First-principles data

FrLi3S2 (P-3m1) was studied in vdW-DF2, where its compression modulus equals 9 GPa.

Within vdW-DF2, HfZrMo4O16 (C2) (remark: doubtful) is found to have a directionally averaged hole effective mass (harmonic mean) of 2.210 mₑ.

monoclinic Ag$_7$Cu$_3$ (C2/m) was studied in HSE, where its enthalpy of formation equals 0.04 eV per atom.

Within SevenNet-0 (machine-learned potential), monoclinic ordered CoSi$_{0.5}$Ge$_{0.5}$ (P2$_1$) (on the lattice of Ru2SiGe) is found to have a compression modulus of 80 GPa.

tetragonal FeCo$_5$Ge$_2$ (I4/mmm) was studied in r²SCAN (remark: doubtful), where its enthalpy of formation equals -0.03 eV per atom.

Within GGA-PBEsol, orthorhombic PtFeCo$_6$ (Cmmm) is found to have a D$_{calc}$ of 11.19 g/cm3, a mean nearest-neighbor separation of 2.454 Å, a unit-cell parameter a of 5.069 Å, a unit-cell parameter b of 13.89 Å, a unit-cell edge length c of 2.550 Å and a mean bond length between the Pt site and its 12 nearest neighbours of 2.571 Å.

Within SevenNet-l3i5 (machine-learned potential), Co2Cu2In2BiSb (P1) (P1 order with 50% unlike pairs) is found to have a V/N of 17.8 Å³ per atom.

monoclinic SrNiPt$_3$S$_5$O$_3$ (Cm) was studied in PET-OMat-S (machine-learned potential), where its modulus of rigidity (Hill average) equals 23.45 GPa, its polycrystalline Young's modulus (Hill) equals 60.61 GPa, its Poisson's ratio (Voigt–Reuss–Hill average) equals 0.292, its longitudinal sound speed in the polycrystalline material equals 3.707 km/s, its transverse acoustic velocity v$_T$ in polycrystalline form equals 2.008 km/s and its Debye characteristic temperature from elastic data equals 243.2 K.

Within GGA-PBEsol, rhombohedral Mn$_2$Pd$_4$InPb (R$\bar{3}$m) is found to have a transverse acoustic velocity v$_T$ in polycrystalline form of 1.573 km/s and a Debye characteristic temperature from elastic data of 210.0 K.

Within HSE, monoclinic MgBeZn$_4$S$_6$ (Cm) (-1% uniaxial strain along [100]) is found to have a calculated band gap of 3.84 eV.

Within HSE, orthorhombic ScIn$_3$AlN$_5$ (Imm2) (+2% biaxial strain in the (001) plane) is found to have a calculated band gap of 1.56 eV.

PtCoNi2Al4 (Amm2) was studied in r²SCAN, where its V/N equals 12.4 Å³ per atom.

Within MACE-MPA-0 (machine-learned potential), monoclinic Hf$_2$GeSiO$_8$ (P2/m) is found to have a modulus of rigidity (Hill average) of 114.6 GPa, a polycrystalline Young's modulus (Hill) of 290.6 GPa, a Poisson's ratio (Voigt–Reuss–Hill average) of 0.268, a longitudinal sound speed in the polycrystalline material of 6.909 km/s, a transverse acoustic velocity v$_T$ in polycrystalline form of 3.889 km/s and a Debye characteristic temperature from elastic data of 584.7 K.

orthorhombic Lu$_4$CO$_3$ (Cmmm) was studied in r²SCAN, where its V/N equals 13.3 Å³ per atom.

Nb5Zn (P4/mmm) was studied in MS-PBEl, where its V/N equals 17.4 Å³ per atom.

Within r²SCAN, tetragonal Sc$_3$NbCo$_4$ (P4/mmm) is found to have a D$_{calc}$ of 6.264 g/cm3, a mean nearest-neighbor separation of 2.671 Å, a unit-cell parameter a of 3.122 Å, a unit-cell edge length c of 12.60 Å and a mean bond length between the Nb site and its 8 nearest neighbours of 2.628 Å.